monoclinic Ba2SrTi3O9 (Pm, No. 6) / HSE06 / calculated widest DOS gap near the Fermi level EF: 3.672 eV / calculated HOMO-LUMO gap: 3.672 eV
tetragonal RhAuPb4(100) (I422, No. 97), 13.9 Å thick film / LDA / electron work function: 3.9 eV
BaTi2As2O (P4/mmm), neutral As vacancy, 24-atom cell, from the pure elements / PBEsol (remark: doubtful: it includes the strain energy of another functional's geometry) / formation energy: 2.7 eV
O3-type NaCrS2 (R-3m), Br substituting for S, 1 in 14 / AM05 (remark: doubtful: it includes the strain energy of another functional's geometry) / energy of substitution: 0.7 eV
chalcopyrite CuGaSe2 (I-42d) / PBE+D3(BJ) (remark: doubtful: it includes the strain energy of another functional's geometry) / ΔEf: -0.4 eV/atom; vs measured: formation enthalpy -316.6 kJ/mol
tetragonal ZrO2(100) (P42/nmc, No. 137), 5.4 Å thick film / RPBE / calculated band gap Eg: 2.4 eV; vs measured: bulk ZrO2 (tetragonal, P42/nmc): band gap 5.8 eV
trigonal RuIr2Si6 (P-3m1, No. 164), neutral antisite ruthenium on the silicon sublattice (next to 4 Ir), 36-atom supercell, elemental reference states / PET-MAD-S 1.6 (machine-learned potential) (remark: doubtful: it relaxed to a cell whose proportions differ from the given one's by over 8%) / formation energy: 1.4 eV
monoclinic TaNbO5 (P2/m, No. 10), neutral oxygen vacancy (site 6 of 6), 28-atom supercell, elemental reference states / PBEsol (remark: doubtful) / formation energy: 5.8 eV